With r²SCAN, we obtain for the (100) surface of CoAu3Cu2Sn6 (C2/m) (13.0 Å film) a mean distance to the nearest neighbour of 2.641 Å, a distance between the film's outermost nuclei of 11.75 Å and a shortest distance between two atoms of 2.542 Å.

Calculations on the (10-10) trigonal Pb₂MgS₃ surface (P-3m1, #164) (13.8 Å thick film) with r²SCAN yield an electron affinity of 3.63 eV.

With r²SCAN, we obtain for nitrogen-site arsenic (As_N) (site 4 of 4) in orthorhombic Al₂Ga₅N₇ (Imm2, #44) (doped with 14.3% arsenic) a lattice constant a of 3.205 Å, a lattice constant b of 23.43 Å, a lattice constant c of 4.581 Å, a mean distance from the doped site to its 4 nearest neighbours of 2.371 Å and a change in volume per atom of 10.70 %.

With HISS, we obtain for a neutral zinc-on-copper antisite defect (Zn_Cu) (site 2 of 6) in monoclinic ordered Mg₀.₇₅Zn₀.₂₅Cu₂ (Cm, #8) (36 atoms/cell) a density of states within about 0.4 eV of the Fermi level of 0.287 states/eV per atom.

With GGA-PBEsol, we obtain for monoclinic Sn₂In₃Pd₂AgCu₄ (Cm, #8) a volume of 18.7 Å³/atom.

With rVV10, we obtain for a 2D form of monoclinic Sn₂ZrS₂Se₄ (C2/m, #12) (2 ML) an electron affinity of 5.87 eV.

Calculations on the (101) surface of LaRu2Sb2 (I4/mmm) (8.2 Å film) with N12 yield a density of states within about 0.2 eV of the Fermi level of 1.007 states/eV per atom.

Calculations on Mg3Zn3SeO5 (R32) with MACE-MPA-0+D3(BJ) (machine-learned potential) yield an energy of formation of -1.82 eV/atom.

Calculations on the (100) orthorhombic ordered Cd₀.₅Hg₀.₅S surface (Pna2₁, #33) (3.6 Å thick film) with TASK yield a calculated smallest direct gap of 2.339 eV.

With r²SCAN, we obtain for monoclinic Cu₄FeSeS₃ (Cm, #8) an energy of formation of -0.37 eV/atom.

With GGA-PBEsol, we obtain for NpS (Fm-3m) a volume of 19.9 Å³/atom.

Calculations on Ca2Ag2CuNi7 (Pm) with r²SCAN yield a bulk modulus of 127 GPa.